r2SCAN+rVV10 run on Sr₃GeS₄ [No. 25] finished: shortest Ge–S distance = 2.54 angstrom, shortest Sr–S distance = 2.92 angstrom